Compound & System & Functional & Remark & Result \\
\hline
baddeleyite-type HfO2 & complex of an indium-on-hafnium substitution and a lithium interstitial defect (In_Hf–Li_i), in its lowest form at each charge & HSEsol & not checked against measurements & minimum principal component of the elastic dipole tensor for q = 0 (positive = expansive) 2.1 eV; middle principal value of the elastic dipole tensor Pij at q = 0 (positive = expands the crystal) 4.7 eV; P1 in the 0 charge state (elastic dipole principal values ordered P1 ≥ P2 ≥ P3, positive for dilatation of the crystal) 10.9 eV \\
alpha-Al2O3 & complex of a calcium-on-aluminum substitution and a silicon-on-aluminum substitution (Ca_Al–Si_Al), in its lowest form at each charge & r2SCAN meta-GGA & the supercell may bias an open shell's anisotropy; not checked against measurements & lowest principal value of the defect elastic dipole, q = +1, Fermi energy at the valence-band maximum (expansion positive) 11.4 eV; middle of the three eigenvalues of the elastic dipole P, charge state q = +1, Fermi level pinned at the VBM, P > 0 for expansion 14.8 eV; largest principal value of the elastic dipole tensor in charge state +1 with the Fermi level at the VBM (positive for lattice expansion) 17.9 eV \\